First-principles data

formula  system  functional  remark  result
borophosphosilicate glass with a 3:2:14 molar ratio of boron to phosphorus to silicon (model composition Si$_{28}$B$_6$P$_4$O$_{75}$)  reaction Si-O + H2O → Si-OH + H-O of one molecule with one Si-O bond, for one representative 1.62 Å Si–O bond, attacked Si coordinated by 4 O, leaving O by 2 Si, Si–O–Si angle 143°  rev-vdW-DF2 on r²SCAN+rVV10 geometries  not checked against measurements; the glass is a bond-switching model  pre-reaction complex (PRC) formation energy from the free gas molecule and the empty glass host -0.19 eV
Ti-terminated C49 TiSi2(010) / 8 F atoms per nm² / Si2-terminated C49 TiSi2(010) junction  sequence from the lowest layer up, close-packed atomic rows parallel to each other  PBEsol  the same calculation in r2SCAN missed its lab check; an idealized interface; the parted faces rebuild  separation energy per unit area at the weakest plane 1.06 J/m2
bare Ru(0001) surface  band of the skeletal bend at C bonded to two C and N (mixed with the skeletal bend at CH bonded to two C and Ru; the highest in wavenumber of 3 such; one mode per cell) at the reacting site after the step aniline → NHPh* + H* (aniline dissociates at a bond to H), A$_{cell}$ = 1.0 nm²  r²SCAN+rVV10  such values missed their lab check in r2SCAN+rVV10; the product may have lower forms  band position (harmonic approximation) 671 cm^-1
reaction Ni(iPr-dad)2* → Ni(CH3CH(CH3)NCHCNCH(CH3)CH3)(iPr-dad)* + H* on Si-terminated NiSi2(111)  iPr-dad: 1,4-diisopropyl-1,4-diazabutadiene  harmonic transition-state theory on optB88-vdW//rev-vdW-DF2  the same calculation in rev-vdW-DF2 missed its lab check on barriers  lg(k$_{fwd}$/s⁻¹) at 200 °C 0.4; lg(k$_{fwd}$/s⁻¹) at 300 °C 2.6; lg(k$_{fwd}$/s⁻¹) at 400 °C 4.1; log10 of the reverse rate constant in s⁻¹ at 300 °C, per site at unit coverages -15.7; log10 of the probability of reaction per surface impingement from the gas at 300 °C -3.6
Si$_{27}$C$_{18}$O$_{45}$H$_{54}$ model of organosilicate glass (SiCOH) with a methyl-to-silicon ratio of 2:3  one NH3 molecule  r²SCAN+rVV10  not checked against measurements; the glass is a bond-switching model  binding energy at the deepest site in the host (free gas as zero, negative if bound, median across 5 cells) -0.41 eV; solution energy E$_{sol}$ including ZPE at the lowest-energy site (vs. the free gas, negative = bound, median of 5 cells) -0.35 eV
Cu at the coincidence-site-lattice interface Ru(0001)/bcc Ta(110)  1 solute per 0.76 nm², 6:5 surface unit cell match, twist angle 19.5°, Ta strain 0.2% and -1.8%  PBEsol  the same calculation in r2SCAN missed its lab check; an idealized interface, with no sites tried inside the Ta; the conductor would break within itself first  effect of solute on work of separation, per solute atom, Rice-Wang (positive = cohesion-enhancing, negative = embrittling), Ru-side fracture surface carrying the solute -0.43 eV
Al(C$_2$H$_5$)Cl$_2$ adsorbed on the Al/Sc-terminated Al$_3$Sc(111) surface  -  optB88-vdW//rev-vdW-DF2  the same calculation in rev-vdW-DF2 missed its lab check  chemisorption or physisorption energy (negative if bound) -1.86 eV; energy of formation from Al(s), CH$_4$(g), HCl(g) and H$_2$(g) -2.86 eV
SiF(CH$_3$)$_3$ on W(110)  -  optB88-vdW//rev-vdW-DF2  the same calculation in rev-vdW-DF2 missed its lab check on binding energies  free energy of adsorption with harmonic vibrational contributions at 200 °C and 10 Pa 0.54 eV; free energy of adsorption with harmonic vibrational contributions at 300 °C and 10 Pa 0.78 eV; free energy of adsorption with harmonic vibrational contributions at 400 °C and 10 Pa 1.01 eV
metathesis reaction HfF$_4$ + Zn(C$_2$H$_5$)$_2$ → Hf(C$_2$H$_5$)F$_3$ + Zn(C$_2$H$_5$)F in the gas phase  -  ωB97X-D3(BJ)  -  entropy change of the reaction at 298 K and 1 bar 19.6 J/(mol K); zero-point energy difference (products minus reactants) -1.3 kJ/mol
amorphous SiO$_2$ with 4.1×10¹⁴ OH/cm²  bis(ethylcyclopentadienyl)ruthenium adsorbed on a full inhibitor layer of (dimethylamino)trimethylsilane (bound by SiMe3(NMe2) + H* → SiC3H9* + C2H7N; 2.8 per nm²), slab cell with a surface area of 1.45 nm²  transition-state theory on r²SCAN+rVV10  not checked against measurements; one patch of a glass that a learned potential made; the slab has a lower form; with estimated vibrations  log10 of the molecular desorption rate constant in s⁻¹ at 150 °C 11.8
CH2CNH adsorbed on Si-terminated IrSi(011) (axes b < a < c)  -  r²SCAN+rVV10//rev-vdW-DF2  the same calculation in rev-vdW-DF2 missed its lab check  chemisorption or physisorption energy (negative if bound) -2.95 eV; formation energy w.r.t. CH$_4$(g) + NH$_3$(g) + H$_2$(g) 1.82 eV
a-InGaZnO$_4$ at a low density of 5.24 g/cm³  In atom (with a share of the trapped electrons; neighbours O at 2.08, 2.16 and 2.22 Å; nearest metal In at 2.86 Å; 2.65 Å from the defect) at interstitial H (charge -1; as a hydroxyl; nearest metals Zn at 2.4 Å, In at 2.6 Å, In at 3.0 Å, Ga at 3.2 Å and Ga at 3.2 Å)  r2SCAN  a learned potential made the glass; metals trap two of the electrons, and in HSE06 such forms are almost never as stable as charge +1; includes a lasting rearrangement of the glass  change in s-orbital occupation in the atomic sphere relative to the same atom in the defect-free structure 0.14